m-hafnium oxide, vacant oxygen site, 4-fold Hf-coordinated O site, mean distance 2.20 Å, total magnetic moment 0 μB for q = 0 and 1 μB for q = -1 by hybrid DFT (HSE06) -> generalized coordinate change ΔQ, charge states 0/-1 2.27 amu^½ Å, largest atom displacement on changing charge state, 0/-1 0.10 angstrom